Calculated properties

| compound | system | method | remark | one-third of the trace of the ¹⁷O hyperfine tensor [MHz] | smallest-magnitude principal value of the ¹⁷O hyperfine tensor [MHz] | intermediate-magnitude principal value of the ¹⁷O hyperfine tensor [MHz] | principal ¹⁷O HFCC (largest in magnitude) [MHz] |
|---|---|---|---|---|---|---|---|
| amorphous InGaZnO4 generated with a cooling rate of 3 K/ps | O atom (neighbours Zn at 1.90 Å (which has 3 O), In at 2.19 Å (5 O), Zn at 2.22 Å (5 O), In at 2.25 Å (6 O); 3.28 Å from the defect) at an O vacancy (charge +1; the missing O was bonded to 2 In, 1 Ga and 1 Zn; nearest metals Zn at 1.8 Å, In at 2.0 Å, Ga at 2.1 Å, In at 3.1 Å and Ga at 3.6 Å) | r2SCAN meta-GGA | not checked against measurements; a learned potential made the glass; it may ionize in a larger cell; this form is never the stable one in HSE06 | -37.5 | -30.1 | -30.3 | -52.0 |